At the rev-vdW-DF2//r2SCAN+rVV10 level, the reaction Cl* + H* → HCl(g) (recombinative desorption; both atoms leave one Si atom) with both atoms from the first of two neighbouring top atoms that aren't dimerised (SiH-Cl and SiH-H) on otherwise H-covered Si(001)-(2×1) with an in-plane strain of −3.0% (surface supercell of 2.22 nm²) (remark: r2SCAN+rVV10 missed its lab check on barriers) shows an activation barrier of 2.33 eV and an Ea,rev (from adsorbed products) of 0.47 eV.
At the rev-vdW-DF2//r2SCAN+rVV10 level, the ligand transfer F* + AlCl(CH3)2 → Cl* + AlF(CH3)2, which hands Cl to a top Si atom (originally bonded to 3 O and 1 F) on a-SiO2 surface, F surface density 4.1 nm⁻² (cell area 1.45 nm²) (remark: r2SCAN+rVV10 missed its lab check on barriers; a higher saddle may lie on the way; one patch of a glass that a learned potential made) shows a reaction barrier with respect to the adsorbed reactant of 0.96 eV, a saddle-point energy relative to the separated reactants of 0.31 eV and an overall energy barrier, desorption included (largest energy rise from any state to any later state) of 0.96 eV.